| Crystal | Symmetry | System | measured | Theory | Remark | Result |
|---|---|---|---|---|---|---|
| MoAlB MAB phase | - | (001) facet, 6.2 Å thick layer | - | PBE | - | electron work function 4.4 eV |
| HfNbAl6 | C2/m | (010) surface, 5.8 Å film | - | PET-MAD-S 1.6 (machine-learned potential) | - | E_surf 2.0 J m-2 |
| Rb4PCl | Pmn21 | (100) surface, 8.0 Å film | - | PBEsol | - | EA 1.9 eV |
| Sb4As3Br3 | P-1 | Te substituting for Br (next to 6 Sb), 1 in 9 | - | PBE+D3(BJ) | - | a-axis lattice constant 4.036 Å; length of lattice vector b 7.345 Å; c 9.565 Å; average distance from the dopant site to its 6 nearest neighbors 3.152 Å; ΔV/V (per-atom volumes) -0.547 % |
| AgInPt3O8 | R3m | neutral oxygen vacancy (site 4 of 4), 26-atom simulation cell, with respect to the elemental phases | - | PBEsol | - | ΔEf 2.0 eV |
| GeSiN2O | Cm | (010) facet, 6.0 Å thick layer | - | PBEsol | - | theoretical smallest valence-to-conduction band gap at the same k-point 1.900 eV |
| V2AlO4 | I41/amd | neutral Al-on-V antisite, 28-atom cell | - | PBEsol | doubtful | electronic density of states near the Fermi level (within about 0.4 eV) 0.324 states/eV per atom; spin polarization near EF 2.76 % |
| LiMg2 | P63/mmc | - | - | PBE | doubtful | electronic density of states near the Fermi level (within about 0.2 eV) 0.383 states/eV per atom |
| L10 NiFe | P4/mmm | (101) facet, 8.2 Å thick layer | - | r2SCAN+rVV10 | - | magnetic moment per atom 1.8 μ_B/atom |
| beta-silicon nitride | - | - | Si3N4 (c (cubic), Fd-3m): band gap = 4.8 eV | LDA | - | theoretical smallest valence-to-conduction band gap at the same k-point 4.291 eV |
| aluminium chloride (AlCl3) | - | neutral chlorine vacancy in a sheet, 32-atom supercell | - | HSE06@PBE | - | EA 3.3 eV |
| ordered Sb2S0.5SeTe1.5 | Cm | - | - | PET-MAD-S 1.6+D3(BJ) (machine-learned potential) | - | V/N 30 Å³/atom |
| C49 HfSi2 | Cmcm | (001) surface, 3.7 Å film | - | PET-MAD-S 1.6 (machine-learned potential) | - | E_surf 1.7 J m-2 |
| CrI2Cl | - | sheet | - | MACE-MPA-0 (machine-learned potential) | doubtful: the cell and its end members may not have kept one structure | ΔE_mix vs. isostructural 2D CrCl3 and 2D CrI3 23.96 meV atom⁻¹ |
| strontium diazenide (SrN2) | I4/mmm | - | - | PBEsol | - | electronic density of states near the Fermi level (within about 0.2 eV) 0.514 states/eV per atom; average electron speed at the Fermi level 5.043 10⁵ m/s |
| Pt2CdSn | P-6m2 | (11-20) facet, 4.1 Å thick layer | - | PBE | - | average nearest-neighbor distance ⟨dNN⟩ 2.678 Å; film thickness t from the outermost nuclear positions 1.969 Å; separation of the closest pair of atoms 2.667 Å |
| TiSn3S8 | R-3m | - | - | PBE | - | enthalpy of formation -0.6 eV/atom |
| K2PdBr3Cl | Amm2 | - | - | PBEsol | - | mean Cl NN distance 2.311 Å |
| ZrTiN2O | Cc | (010) facet, 8.1 Å thick layer | - | r2SCAN+rVV10 | doubtful: it includes the strain energy of another functional's geometry | E_surf 1.6 J m-2 |
| ordered Ge0.5Si0.5O2 | P2/c | (001) facet, 9.3 Å thick layer | - | PBE | - | E_surf 1.2 J m-2 |
| spinel tricobalt tetrasulfide | - | selenium at the sulfur position, doped with 12.5% selenium | - | LDA | - | electronic density of states near the Fermi level (within about 0.4 eV) 0.514 states/eV per atom |
| Li2SiO3 | Cmc21 | neutral Li vacancy, 48-atom cell | - | LDA | - | net spin magnetization integrated over the cell 1 μB; max. atomic spin moment ms 0.138 μB |
| platinum disulfide (PtS2) | Pa-3 | (110) facet, 10.3 Å thick layer | - | PBE | doubtful: it includes the strain energy of another functional's geometry | E_surf 0.2 J m-2 |
| NaAuO2 | C2/m | - | - | PBE0@PBE | - | theoretical Eg 3.5 eV |
| NiZnInSb | P3m1 | (11-20) surface, 6.4 Å film | - | LDA | - | electron work function 4.8 eV |
| orthorhombic zinc germanium nitride | Pna21 | (100) facet, 5.4 Å thick layer | - | PBEsol | - | E_surf 1.6 J m-2 |
| In2GaAl2Sb5 | Imm2 | - | - | LDA | doubtful: it includes the strain energy of another functional's geometry | enthalpy of formation -0.1 eV/atom |
| ordered Sn0.25Ge0.25Si0.5O2 | P1 | - | - | SevenNet-0 (machine-learned potential) | - | shear modulus (VRH average) 22.94 GPa; Young's modulus E in the Hill approximation 57.34 GPa; highest Gamma-point phonon wavenumber of the calculated cell 1019 cm-1; mixing enthalpy with respect to C2 GeSiO4 and C2 SnSiO4 -1.417 meV atom⁻¹; Poisson's ratio from the Hill-averaged bulk and shear moduli 0.249; polycrystalline longitudinal elastic wave velocity vl 4.843 km s⁻¹ |
| HfSn3O8 | Pmmm | Ga substituting for Sn (site 2 of 3), 1 in 6 | - | r2SCAN+rVV10 | doubtful: it includes the strain energy of another functional's geometry | energy of substitution 2.0 eV |
| orthorhombic chromium monoboride | - | (001) facet, 5.8 Å thick layer | - | r²SCAN | - | electronic density of states near the Fermi level (within about 0.2 eV) 0.540 states/eV per atom; spin polarization near EF 19.49 %; max. atomic spin moment ms 1.808 μB |
| Sb4S3Se3 | P2/m | sheet, 3 layers | - | r2SCAN+D3(BJ) | - | average electron effective mass 0.16 m0 |
| Sr2CuO4 | I4/mmm | (001) surface, 18.6 Å film | - | PBE+D3(BJ) | - | electron work function 3.7 eV |